Compound & Case & Method & Remark & Result \\
\hline
SiHOC(CH3)(CHC(CH3)(O)) adsorbed on Si-terminated MnP-type RhSi(011) (axes b < a < c) & - & rev-vdW-DF2 & - & shortest interfacial O–Si bond, adsorbate O to surface Si 1.70 angstrom; shortest interfacial C–Si bond, adsorbate C to surface Si 1.97 angstrom; shortest interfacial Si–Rh bond, adsorbate Si to surface Rh 2.31 angstrom; longest C–C bond in the adsorbed species 1.52 angstrom; r_max(C–O), adsorbate-internal bonds 1.44 angstrom; oxygen–silicon bond length in the adsorbate 1.65 angstrom \\
COOH adsorbate on a Ni/Si-terminated NiSi(010) slab (bulk axes b < a < c) & - & rev-vdW-DF2 & - & shortest interfacial O–Si bond, adsorbate O to surface Si 1.76 angstrom; shortest interfacial C–Ni bond, adsorbate C to surface Ni 1.90 angstrom; r_max(O–C), adsorbate-internal bonds 1.33 angstrom; oxygen–hydrogen bond length in the adsorbate 0.98 angstrom \\
O adatom on the bare β-Si3N4(10-10) surface & coverage 0.76 per nm² & r²SCAN+rVV10 & a bond of the surface opens & closest bonding distance of adsorbate O to surface Si 1.71 angstrom \\
acetylacetone (enol) adsorbed on dried amorphous SiO2, with strained, exposed Si and 1.4 free OH per nm² & coverage 0.69 per nm², intact & r²SCAN+rVV10 & one small patch, and a learned potential made the glass; the surface is metastable, as it has a lower form; at best metastable, as a reacted form is lower in r2SCAN+rVV10 & closest bonding distance of adsorbate O to surface Si 1.72 angstrom; r_min(H···O), hydrogen bond O–H···O with adsorbate as H donor 1.47 angstrom; largest-magnitude change in C-O bond length on adsorption (signed) 0.045 angstrom; largest C-C bond length change upon adsorption -0.034 angstrom \\